Simulation summary

| compound | symmetry | system | measured | theory | remark | result |
|---|---|---|---|---|---|---|
| W3MnCo4P4 | Pm | -1.6% biaxial strain in the (010) plane | - | DFT (PBEsol) | - | magnetic moment per atom 0.18 μB/atom |
| Ti$_{8}$Al$_{4}$CN$_{3}$ | P$\bar{3}$m1 | +0.75% equibiaxial strain in (10$\bar{1}$0) | - | DFT (PBE) | - | density of states within about 0.4 eV of the Fermi energy 0.458 states/eV per atom; E$_{strained}$ − E$_{unstrained}$ 1.520 meV/atom; average in-plane stress (tensile positive) 2.461 GPa |
| 2H-ScCuO2 | P63/mmc | at 3 GPa | - | DFT (PBEsol) | - | electron band mass 1.01 mₑ |
| Sn$_{2}$S$_{2}$SeTe | P3m1 | -0.75% equibiaxial strain in (0001) | - | DFT-LDA | - | theoretical band gap E$_{g}$ 0.00 eV |
| SnPbHf$_{2}$O$_{6}$ | Amm2 | -1% equibiaxial strain in (010) | - | DFT (PBE) | - | hole effective mass (harmonic mean over directions) 0.562 mₑ |
| NbWS3Se | C2/m | +1.5% biaxial strain in the (100) plane | - | GFN1-xTB (tight binding) | - | average in-plane stress (tensile positive) 2.296 GPa |
| MnNi3 | Pm-3m | -1.6% biaxial strain in the (110) plane | unstrained MnNi3 (Cu3Au(L1_2) type, ordered, Pm-3m): saturation moment per atom 1.1 μB (extrapolated to 0 K, highest reported value) | DFT-LDA | doubtful | magnetic moment per atom 0.94 μB/atom |
| Ti$_{2}$Sn | P6$_{3}$/mmc | -0.5% equibiaxial strain in (0001) | - | DFT (PBE) | doubtful | density of states within about 0.2 eV of the Fermi energy 0.592 states/eV per atom |
| Hf$_{2}$CoNi$_{3}$Si$_{4}$ | C222 | -2.25% equibiaxial strain in (100) | - | r2SCAN meta-GGA | - | magnetic moment per atom 0.14 μB/atom |
| TaWO$_{4}$ | Cmmm | - | - | r2SCAN meta-GGA | - | softest optical mode frequency at q = 0 (negative if unstable) 120.9 cm-1 |
| CaHfRu$_{4}$Ge$_{4}$ | C2/m | - | - | MS2 | - | density of states within about 0.2 eV of the Fermi energy 0.489 states/eV per atom |
| Fe$_{2}$Co$_{3}$Ni$_{3}$ | P4mm | +1.5% equibiaxial strain in (110) | - | DFT (PBEsol) | - | ε$_{zz}$ (z normal to the (110) plane) -0.942 % |
| LaZnGa | P$\bar{6}$m2 | - | - | DFT (PBE) | - | V/N 23.5 Å³ per atom |
| HAsTe$_{3}$ | R$\bar{3}$ | - | - | PBE+D3 | - | density of states within about 0.2 eV of the Fermi energy 0.471 states/eV per atom |
| Pd$_{2}$Au$_{3}$In$_{2}$Sb$_{3}$ | P2/m | - | - | DFT (PBE) | - | theoretical band gap E$_{g}$ 0.00 eV |
| CoAl | R$\bar{3}$m | +0.75% uniaxial strain parallel to [11$\bar{2}$0] | - | SevenNet-0 (machine-learned potential) | - | V/N 12.8 Å³ per atom |
| CdZn$_{6}$O$_{7}$ | Imm2 | +2.4% equibiaxial strain in (010) | - | DFT (PBEsol) | - | longest O–neighbour distance in the first coordination sphere 2.193 Å; ε$_{zz}$ (z normal to the (010) plane) -2.356 % |
| NbMoSe$_{3}$Te | P3m1 | +0.8% equibiaxial strain in (0001) | - | PBE+D3(BJ) | - | density of states within about 0.2 eV of the Fermi energy 0.633 states/eV per atom; E$_{strained}$ − E$_{unstrained}$ 1.139 meV/atom; average in-plane stress (tensile positive) 1.383 GPa |
| Bi$_{2}$S$_{3}$ | R$\bar{3}$m | - | - | rev-vdW-DF2 | - | softest optical mode frequency at q = 0 (negative if unstable) 45.31 cm-1 |
| AgInSn | Cm | -1% equibiaxial strain in (010) | - | PET-MAD-S 1.6 (machine-learned potential) | doubtful | V/N 22.6 Å³ per atom |
| LiCdVF$_{6}$ | P$\bar{3}$1c | - | - | PBE+U | - | magnetic moment per atom 0.22 μB/atom |
| YSc$_{4}$InN$_{6}$ | Cm | -1% equibiaxial strain in (100) | - | DFT (PBEsol) | - | E$_{strained}$ − E$_{unstrained}$ 3.164 meV/atom; average in-plane stress (tensile positive) -4.159 GPa |
| ZnCdIn$_{4}$Se$_{8}$ | C2 | - | - | PET-OMat-S+D3(BJ) (machine-learned potential) | - | softest optical mode frequency at q = 0 (negative if unstable) 30.35 cm-1 |
| MgZnO2 | R-3m | -2.4% uniaxial strain along [1-100], other dimensions held | - | DFT (PBEsol) | without LO-TO splitting | ω$_{max}$(Γ) 553 cm-1 |
| MnCoSb4 | P2/m | - | - | DFT (PBEsol) | - | theoretical band gap E$_{g}$ 0.00 eV |
| cubic PbZrO3 | Pm-3m | - | - | DFT (PBE) | - | E$_{form}$ -2.58 eV/atom |
| IrO6Sr2Zr | No. 123 | - | - | DFT (PBE) | doubtful | magnetic moment per atom 0.06 μB/atom |
| RuIr$_{2}$NbO$_{8}$ | Cmm2 | -1% equibiaxial strain in (001) | - | SevenNet-l3i5 (machine-learned potential) | - | V/N 11.1 Å³ per atom |
| AgInPb$_{2}$ | P$\bar{6}$m2 | - | - | DFT-LDA | without LO-TO splitting | ω$_{max}$(Γ) 174 cm-1 |
| TiHfO4 | Cmmm | -1.6% biaxial strain in the (001) plane | TiHfO4 (orthorhombic, Pbcn): optical gap 3.42 eV (film, annealed, indirect allowed transition, XPS Hf:Ti 0.38:0.62, optical absorption) | HSE06 hybrid DFT | - | theoretical band gap E$_{g}$ 3.81 eV |
| BiSbSe$_{3}$ | - | 2D form, in-plane strain: -1.2%, biaxial | - | r2SCAN meta-GGA | doubtful | electron affinity (EA) 4.83 eV |
| FeCu$_{3}$ | P4/mmm | (001)-plane biaxial strain: +2.4%, cell clamped out of plane | - | PET-OMat-S (machine-learned potential) | doubtful | E$_{strained}$ − E$_{unstrained}$ 10.96 meV/atom; average in-plane stress (tensile positive) 5.891 GPa |